Calculated properties

r²SCAN+D3 gives BiVO4 [Cc] (nonmagnetic calculation) a calculated band gap of 2.12 eV.
DFT-r2SCAN predicts that Ca2SnGeO6 [Fm-3m] has a calculated band gap of 2.27 eV.